Calculations on the (11-20) surface of RuCo3Ni2 (space group P3m1) (3.8 Å film) with DFT-PBEsol yield a N(E) within ~0.2 eV of E_F of 1.501 states/eV per atom, a spin polarization P close to the Fermi level of -53.33 % and a max. atomic spin moment m_s of 1.908 Bohr magnetons.
Calculations on NiPtGeSi (010) (space group P21/m, No. 11) (3.6-Å-thick slab) with DFT-r2SCAN yield a work function φ of 4.67 eV.
Calculations on the (11-20) surface of CSi3 (space group P3m1) (8.5 Å film) with DFT (LDA) yield a work function φ of 4.87 eV.
With PBE+D3(BJ), we obtain for an isolated sheet of GaIn3Te2Se2 (space group Cm, No. 8) (2L) (remark: doubtful) an ionization potential (IP) of 5.29 eV.
Calculations on Sc2PCl3 (space group P4/mmm, No. 123) with PBE+rVV10L (remark: doubtful) yield a N(E) within ~0.4 eV of E_F of 0.292 states/eV per atom.
Calculations on wurtzite zinc oxide (10-10) (11.4-Å-thick slab) with DFT-PBE yield a conduction band minimum below the vacuum level of 4.90 eV. As measured, it has an electron affinity of 4.6 eV (single crystal, (10-10) face, sputtered and annealed, extrapolated to time zero after annealing, ARUPS).
With SevenNet-l3i5 (machine-learned potential), we obtain for CaAgCoAs2 (space group I-4m2) (remark: not the ground state) an E_form of -0.33 eV per atom.
Calculations on a neutral Se-on-S antisite (site 3 of 4) in Sn4S5TeSe2 (space group Cm) (24-atom cell) with DFT (LDA) yield a N(E) within ~0.4 eV of E_F of 0.195 states/eV per atom.
Calculations on diamond cubic silicon (001) (H-terminated 16.3 Å slab) with HSE06@PBE yield a calculated E_g (direct) of 1.522 eV. Measurements on bulk Si (diamond, Fd-3m) find a smallest direct gap of 3.4 eV (approximate).
Calculations on Sc2GaBAl4N8 (space group I-4m2, No. 119) with revPBE (remark: doubtful) yield a hole effective mass (harmonic mean over directions) of 2.532 mₑ.
With DFT (LDA), we obtain for PdHfSi (001) (space group Pnma, No. 62) (15.0-Å-thick slab) a work function φ of 3.80 eV.
With DFT-PBEsol, we obtain for the (010) surface of HfZrO4 (space group P21/m) (5.4 Å film) a specific surface energy of 1.70 J/m².